gas-phase silyl group transfer between GeCl4 and SiHCl3 producing GeCl3SiCl3 and HCl | ωB97M-V//ωB97X-D3(BJ) (remark: not checked against measurements) | enthalpy change of the reaction at 298 K 48.4 kJ/mol | ΔG_rxn (100 °C, 1 bar) 52.6 kJ/mol | ΔG_rxn (200 °C, 1 bar) 54.9 kJ/mol | ΔG_rxn (300 °C, 1 bar) 57.2 kJ/mol | ΔG_rxn (400 °C, 1 bar) 59.6 kJ/mol
indium gallium zinc oxide (ZnInGaO4) in R3m, O vacancy, ordered model, (1 Ga + 3 Zn)-coordinated O site, charge +2, no free-carrier scattering, 1e20 defects/cm³, averaged over directions | PBEsol (partly with r2SCAN force constants) + T-matrix and Boltzmann transport (remark: the same calculation in r2SCAN missed its lab check on dopants that give free carriers; the defect's scattering is probably a little low; the real, disordered material conducts heat much less well; probably a little high, from the phonon mesh; a lower structure may have been missed; this charge state may not be the stable one) | lattice thermal conductivity reduction at room temperature 26 % | additional thermal resistivity at room temperature 15 m K/kW
Co_n (n = 6) on an α-cristobalite SiO2(101) slab carrying 4.9 surface Si-CH3 units per nm², lowest form found, unreacted with the surface | HSE06+D3(BJ)//r2SCAN+rVV10 (remark: the same calculation in r2SCAN+rVV10 missed its lab check; rests on an intact structure that is metastable against reacting with the surface; the program warned about an electronic state) | average adatom–adatom binding energy per atom of the cluster, isolated-adatom reference (positive = attractive) 1.40 eV
wz-AlN:Sc (50 at.% of cations) with Sc in unbroken [0001] columns, stress-free, Al24Sc24N48 cell, single domain | HSE06 | piezoelectric modulus e31 -0.86 C/m² | piezoelectric modulus e15 -0.15 C/m² | effective piezoelectric stress coefficient e31,f of a clamped film -4.55 C/m²
adsorbed SiH3SiH2 on the Ni-terminated (100) surface of δ-Ni2Si (axis convention b < a < c) | r2SCAN+rVV10//rev-vdW-DF2 (remark: the same calculation in rev-vdW-DF2 missed its lab check; a bond is so stretched that an adsorbate may be little more than its pieces) | ΔE_form (ref. SiH4(g) and H2(g)) -3.12 eV
beta-silicon nitride, As_Si defect, in the growth that favours it most, with chemical potentials relative to the elements of 0 eV for As and -1.6 eV for Si | r2SCAN with HSE06 band edges (remark: not checked against measurements) | formation energy (charge +1, Fermi level at VBM) 1.21 eV | formation energy (charge 0, Fermi level at VBM) 4.77 eV | formation energy (charge -1, Fermi level at VBM) 7.42 eV | formation energy (charge -2, Fermi level at VBM) 12.43 eV | midgap formation energy 4.09 eV
substitutional B on the Ti site in amorphous Ti42C17N41, mean over sites | r2SCAN (remark: not checked against measurements; a learned potential made the glass) | substitutional formation energy referenced to bulk B and bulk Ti 2.72 eV
ReGe2 in C2/m, r2SCAN structure, axes b < c < a | HSE06 | resistivity × mean free path (constant MFP, based on direction-averaged conductivity) 53.5 ×10⁻¹⁶ Ω m²